Calculated properties

- θ-CuAl$_{2}$ (211) twin boundary with Ta replacing Cu, 1.36 solute atoms per nm²: PBEsol (remark: not checked against measurements; may include another fault beside the boundary; a lower, rearranged form isn't counted) ΔE$_{seg}$, most stable site, referenced to the like site in bulk CuAl$_{2}$ (negative for binding) -0.75 eV